When a Zn atom (bonded to 3 O; to 4 O without the defect; 2.71 Å from the defect) at interstitial H (charge -1; as a hydroxyl; nearest metals Ga at 2.5 Å, Ga at 2.7 Å, In at 2.7 Å, Zn at 2.7 Å and Ga at 2.8 Å) in InGaZnO4 in the amorphous phase is calculated with LAK on r2SCAN geometries (remark: such values missed their lab check; a learned potential made the glass; it may ionize in a larger cell; metals trap two of the electrons, and in HSE06 such forms are almost never as stable as charge +1; includes a lasting rearrangement of the glass), the quadrupole coupling C_Q of ⁶⁷Zn is 52.8 MHz.